Computed values

r2SCAN run on Ba3PaRu2O9 (barium protactinium ruthenium oxide) [P-3m1] finished: DOS at EF with SOC = 0.13 per eV per atom
r²SCAN+rVV10 run on K3BiPu3S8 (potassium bismuth plutonium sulfide) [R-3m] finished: DOS at EF with SOC = 0.73 per eV per atom
r2SCAN run on CrTa3Se6 (chromium tantalum selenide) [P6322] finished: DOS at EF with SOC = 0.29 per eV per atom
r2SCAN run on Ba3AlSn2 [Pnma] finished: DOS at EF with SOC = 0.19 per eV per atom